First-principles data

## interstitial oxygen near the interfaces of a HfO$_{2}$/SiO$_{2}$ bilayer dielectric on Si(001), SiO$_{2}$ on the top face of Si(001), in the amorphous SiO$_{2}$ 1.1 Å from interface 1, 2-fold Si-coordinated at charge 0, 2-fold at charge -2
r2SCAN results
remark: one site in one model; one charge is only metastable; the defect moves or rebonds away from this site; not converged with the cell's size; its depth differs with its charge; the same calculation in HSE06 missed its lab check
ε(0/-1) − E$_{VBM}$, Si: 5.05 eV
ε(-1/-2) − E$_{VBM}$, Si: -3.66 eV

## interstitial H near the interface of SiO2 on Si(001) under 1.5% biaxial tension, 5.5 Å into the amorphous SiO2 from interface 1, bonded to 1 O at charge +1, bonded to 1 Si at charge -1
HISS results
remark: one site in one model; one charge is only metastable; the same calculation in HSE06 missed its lab check
ε(+1/0) − E$_{VBM}$, Si: 1.65 eV